Simulation summary

Formula	Space group	Case	Theory	Remark	Result	observed
VHf2O6	P-3m1, #164	-	PET-OMat-S (machine-learned potential)	-	bulk modulus 245 GPa	-
ZrZnK2O4	F-43m, #216	at p = 3 GPa	PBEsol+U	-	computed band gap 2.12 eV	-
Co3PtSi4	R3	-	PET-OMat-S (machine-learned potential)	without LO-TO splitting	highest zone-center phonon 394 cm⁻¹	-
open-framework elemental silicon (Si24)	-	-	MACE-MPA-0 (machine-learned potential)	-	transverse speed of sound in a polycrystal 4.380 km/s; elastic Debye temperature 519.6 K	Si (Fd-3m): transverse speed of sound = 5.35 km/s (298 K, isotropic average from elastic moduli); Si (diamond, Fd-3m): Debye temperature = 640 K (300 K)
Ni4PrGe2	P42/mnm, #136	-	PBE	-	formation energy -0.46 eV per atom	-
NiV5O9F3	Cm, #8	-	r2SCAN	-	largest spin moment on one atom 1.770 μB	-
ZrSnO4	P-4m2	-	PBE	-	volume 11.8 Å³ per atom	-
Ga2PSb	P-4m2	+3% biaxial strain in the (001) plane	PBEsol	-	lowest optical phonon at the zone centre (negative if imaginary) 68.76 cm⁻¹	-
Ba2Au3Sb3O8	R32	-	PBE	-	formation energy -1.02 eV per atom	-
A15 Ti3Sb	-	-1% uniaxial strain parallel to [110]	PBE	-	density 6.202 g/cm³; mean distance to the nearest neighbour 2.685 Å; shortest distance from Ti to its first shell of neighbours 2.608 Å; longest distance from Ti to its first shell of neighbours 3.230 Å; mean transverse strain 0.443 %	-
SnGeSi	Imm2, #44	biaxially strained by -0.8% in the (100) plane	r2SCAN	-	lattice constant a 4.143 Å; lattice constant b 12.41 Å; lattice constant c 5.848 Å; density 4.847 g/cm³; mean distance to the nearest neighbour 2.464 Å; shortest distance from Sn to its first shell of neighbours 2.579 Å	-
zinc-blende Si0.5Ge0.5	-	-	SCAN	-	volume 21.3 Å³ per atom	-
NaCl-type gallium mononitride	-	under uniaxial strain of +1.6% in the [111] direction, other dimensions fixed	PW91	doubtful: the gap is so narrow that the bands may be inverted	hole mass (harmonic mean over directions) 0.650 m_e	unstrained GaN (hexagonal, P63mc): hole mass = 0.8 m_e (300 K)
ordered GaP0.5As0.5	P3m1, #156	-	RPBE	-	computed smallest direct gap 0.819 eV	GaP0.5As0.5 (alloy, F-43m): smallest direct gap = 2.04 eV (polycrystal, 1e+17 carriers per cm³, 300 K, electroreflectance)
ordered In0.5Ga0.5N	Cm, #8	-3% uniaxial strain parallel to [001]	PET-OMat-S (machine-learned potential)	-	volume 13.5 Å³ per atom	-
AgMo	P-6m2, #187	-	MACE-MPA-0 (machine-learned potential)	without LO-TO splitting	highest zone-center phonon 155 cm⁻¹	-
InScLu2N4	I-4m2, #119	-	PET-MAD-S 1.6+D3(BJ) (machine-learned potential)	-	lowest optical phonon at the zone centre (negative if imaginary) 137.1 cm⁻¹	-
pyrochlore lutetium dititanate	-	at p = 2 GPa	vdW-DF2	-	electron effective mass 1.08 electron masses	-
ordered In0.5Ga0.5As	Pmm2, #25	-	HSE06	-	computed band gap 0.69 eV	In0.5Ga0.5As (alloy, F-43m): band gap = 0.72 eV (polycrystal, 300 K, direct, n = 5e16 to 2.5e18 cm-3, photoconductivity)
zinc germanium dinitride (ZnGeN2)	R3m, #160	+1% uniaxial strain parallel to [0001]	PET-OMAD-S+D3(BJ) (machine-learned potential)	-	lowest optical phonon at the zone centre (negative if imaginary) 117.6 cm⁻¹	-
GeSi11	P-4m2, #115	biaxially strained by +3.6% in the (001) plane	GFN1-xTB (tight binding)	-	computed smallest direct gap 0.205 eV	-
chromic fluoride (CrF3)	R-3c, #167	-	PBEsol	-	density 3.877 g/cm³; mean distance to the nearest neighbour 1.902 Å; lattice constant a 4.953 Å; lattice constant c 13.18 Å; mean distance from the Cr site to its 6 nearest neighbours 1.902 Å	density = 3.8 g/cm³ (rhombohedral), a = 4.98, c = 13.22 Å (trigonal)
Co2MoTiSi2	Pmn21, #31	-	PBEsol	-	volume 12.4 Å³ per atom	-
zinc tin trioxide (ZnSnO3)	R32, #155	-	MACE-MPA-0 (machine-learned potential)	-	elastic constant C44 46.28 GPa; Poisson's ratio (Hill average) 0.357; longitudinal speed of sound in a polycrystal 5.859 km/s; transverse speed of sound in a polycrystal 2.766 km/s; elastic Debye temperature 406.5 K	-